compound, symmetry, case, functional, result
Ti3GeO, "Pm-3m, cubic", -, r2SCAN+rVV10, density of states N(E) averaged over approximately EF ± 0.2 eV 0.706 states/eV per atom; spin polarisation in the vicinity of the Fermi level -19.28 %; largest atomic spin magnetic moment 0.622 μ_B
PdAuSn4, "P4/mmm, tetragonal", -, LDA, density of states N(E) averaged over approximately EF ± 0.2 eV 0.383 states/eV per atom
MoCu, "Pmma, orthorhombic", -, HSE06, density of states N(E) averaged over approximately EF ± 0.2 eV 0.541 states/eV per atom; Fermi-surface average of vF 5.011 10⁵ m/s
TiVCSi, "P-3m1, trigonal", "-2.4% [0001] uniaxial strain, lateral dimensions fixed", HSE12s, density of states N(E) averaged over approximately EF ± 0.2 eV 0.314 states/eV per atom; strain energy Es 8.883 meV per atom; uniaxial stress σ (positive in tension) -10.25 GPa
CaAu4Sb2, "R-3m, rhombohedral", -, BEEF-vdW, density of states N(E) averaged over approximately EF ± 0.2 eV 0.225 states/eV per atom
VSiP, "P4/nmm, tetragonal", -, GAM, density of states N(E) averaged over approximately EF ± 0.2 eV 0.188 states/eV per atom; Hill shear modulus 146.6 GPa; Young's modulus (Voigt–Reuss–Hill average) 353.4 GPa; C11 362.4 GPa; C12 154.7 GPa; C13 63.56 GPa
SnAu2SbBi2, "Cm, monoclinic", -, BEEF-vdW, density of states N(E) averaged over approximately EF ± 0.2 eV 0.409 states/eV per atom
Hf2Si, I4/mcm, -, OFR2, density of states N(E) averaged over approximately EF ± 0.2 eV 0.398 states/eV per atom